{"compound": "Sc4CoRhCu2", "space_group": "R-3m", "method": "r2SCAN", "remark": "metallic, and in good metals electrons carry most of the heat", "ratio of bulk to shear moduli (K/G)": 2.30, "longitudinal sound velocity [km/s]": 5.34, "transverse sound velocity [km/s]": 2.80, "Debye-averaged speed of sound [km/s]": 3.13, "Θ_D [K]": 366, "minimum lattice contribution to the thermal conductivity [W/mK]": 0.94}